DFT results

Calculations on the breaking of the Si-O bond in a cluster model of SiO₂, Si(OSiH₃)(OH)₂-OSiH₃, on reaction with F⁻ in the aqueous phase (A-type (associative) path, +1 explicit H2O, 1 M etchant) with B3LYP-D4/C-PCM (remark: this method missed its lab check; with so few waters the barrier may be far off) yield a Gibbs free energy increase at 25 °C between the two points that define the ωB97M-V barrier of 66.6 kJ/mol. With B3LYP-D4/C-PCM, we obtain for the aqueous cleavage of the Si-O bond of Si(OSiH3)3-OH (a cluster model of SiO2) by NH2O⁻ (3 further explicit waters, etchant at 1 mol/L, associative path) (remark: this method missed its lab check) a Gibbs free energy increase at 25 °C between the two points that define the ωB97M-V barrier of 105.0 kJ/mol. Calculations on the aqueous oxidation of the Ge-Ge bond of Ge(GeH3)2(OH)-GeH3 (a cluster model of germanium) by ClO⁻ (3 further explicit waters, etchant at 1 mol/L, one-step oxidation) with B3LYP-D4/C-PCM (remark: this method missed its lab check; only the oxidant's O transfer was searched, and its Cl transfer may be much faster; ωB97M-V's barriers for Ge and SiGe are far above those from measured etch rates) yield a Gibbs free energy increase at 25 °C between the two points that define the ωB97M-V barrier of 80.5 kJ/mol. With B3LYP-D4/C-PCM, we obtain for H₂O₂-mediated cleavage of the Zr–N bond in aqueous solution (O–O bond preserved, oxidised zirconium nitride surface modelled as a ZrF₃-NH₂ cluster) (microsolvated by 3 extra waters, 1 mol/L etchant, metal binds the entering ligand first) (remark: this method missed its lab check; the metal has fewer neighbors than in many solids, so may react far more easily than its film; the metal may hold too few waters; ωB97M-V's barriers on metals are below measured ones) a Gibbs free energy increase at 25 °C between the two points that define the ωB97M-V barrier of 54.7 kJ/mol. With B3LYP-D4/C-PCM, we obtain for the aqueous cleavage of the Ge-O bond of Ge(OH)-OGeOH (a cluster model of GeO) by H3PO4 (3 further explicit waters, etchant at 1 mol/L, associative path) (remark: this method missed its lab check; counts from a minimum that may not be reached; rough, as its top isn't a saddle) a Gibbs free energy increase at 25 °C between the two points that define the ωB97M-V barrier of 26.1 kJ/mol. With B3LYP-D4/C-PCM, we obtain for the aqueous cleavage of the Y-O bond of YF2(H2O)-OY(OH)2(H2O) (a cluster model of Y2O3) by F⁻ (3 further explicit waters, etchant at 1 mol/L, a path on which the metal first binds the new group) (remark: this method missed its lab check; the metal has fewer neighbors than in many solids, so may react far more easily than its film; the metal may hold too few waters; ωB97M-V's barriers on metals are below measured ones; forms with a further bridge, which can be much lower, were left out) a Gibbs free energy increase at 25 °C between the two points that define the ωB97M-V barrier of 36.6 kJ/mol. Calculations on the aqueous cleavage of the Si-Ge bond of Si(OH)3-Ge(SiH3)3 (a cluster model of SiGe) by HF2⁻ (3 further explicit waters, etchant at 1 mol/L, associative path) with B3LYP-D4/C-PCM (remark: this method missed its lab check; ωB97M-V's barriers for Ge and SiGe are far above those from measured etch rates) yield a Gibbs free energy increase at 25 °C between the two points that define the ωB97M-V barrier of 55.0 kJ/mol. With B3LYP-D4/C-PCM, we obtain for Si–Si scission by aqueous HF/H₃O⁺ in SiF₃-SiH₃ (Si cluster model) (microsolvated by 3 additional H2O, c(preassociated etchant) = 1 mol/L, associative path) (remark: this method missed its lab check) a Gibbs free energy increase at 25 °C between the two points that define the ωB97M-V barrier of 160.9 kJ/mol. With B3LYP-D4/C-PCM, we obtain for the aqueous cleavage of the Si-Si bond of SiF3-Si(OH)3 (a cluster model of silicon) by water (3 further explicit waters, in pure water, associative path) (remark: this method missed its lab check) a Gibbs free energy increase at 25 °C between the two points that define the ωB97M-V barrier of 94.6 kJ/mol. With B3LYP-D4/C-PCM, we obtain for aqueous-phase Si–C scission by HF in the Si(OH)₃-CH₂SiH₃ cluster model of SiC or SiCO (extra explicit H2O: 6, etchant: 1 mol/L, mechanism: dissociative) (remark: this method missed its lab check) a Gibbs free energy increase at 25 °C between the two points that define the ωB97M-V barrier of 151.5 kJ/mol. Calculations on the aqueous cleavage of the Si-H bond of Si(OH)-H on an edge of a ten-atom cage cut from silicon and capped with H, as on a (100) face (a cluster model of silicon) by F⁻ with NH4⁺ (3 further explicit waters, etchant at 1 mol/L, its parts already together, associative path) with B3LYP-D4/C-PCM (remark: this method missed its lab check) yield a Gibbs free energy increase at 25 °C between the two points that define the ωB97M-V barrier of 89.4 kJ/mol. With B3LYP-D4/C-PCM, we obtain for Si-N bond breaking by H2O (aqueous, Si3N4 cluster model Si(NH₂)₃-NH₂) (no extra explicit H2O, [etchant] = 1 M, associative mechanism) (remark: this method missed its lab check; ωB97M-V's Si-N barriers are far below those from measured etch rates) a Gibbs free energy increase at 25 °C between the two points that define the ωB97M-V barrier of 101.0 kJ/mol.